Computed values

We ran transition-state theory on r²SCAN+rVV10 (no better than guessing on published processes) on the initial uptake of dicarbonyl(cyclopentadienyl)(ethyl)ruthenium with no inhibitor on bare W(110) vs. a-SiO2 (4.1 OH/nm²) (precursor at 10 Pa) (remark: this method missed its lab check on sticking probabilities; first steps on ideal surfaces, not a film's selectivity; one patch of a glass that a learned potential made; the slab has a lower form; this approach missed its lab check on selectivity; uptake on SiO2 is rough; uptake on W(110) may be too high) and found that its log10 of the uptake rate on W(110) over that on SiO2 (150 °C) is 6.3, its log10 of the uptake rate on W(110) over that on SiO2 (250 °C) is 6.1 and its log10 of the uptake rate on W(110) over that on SiO2 (350 °C) is 5.9.